[optB86b-vdW] BiInS2Cl2 (space group P21/m, no. 11): enthalpy of formation = -0.84 eV per atom
[r²SCAN] YAgS2 (space group Pnma): enthalpy of formation = -1.57 eV per atom
[r2SCAN+rVV10] NaPo (space group P4/mmm): enthalpy of formation = -0.67 eV per atom
[r²SCAN] CaSnN2 (space group P63/mmc, no. 194): enthalpy of formation = -0.56 eV per atom
[r²SCAN] Nb4NiSi (space group P4/mcc, no. 124): enthalpy of formation = -0.40 eV per atom
[r²SCAN] ScMg6AlB4 (space group P-6m2): enthalpy of formation = -0.25 eV per atom
[r2SCAN+rVV10] KNiC2 (space group P4/mmm, no. 123): enthalpy of formation = 0.46 eV per atom
[r²SCAN] B2 LuAu: enthalpy of formation = -0.92 eV per atom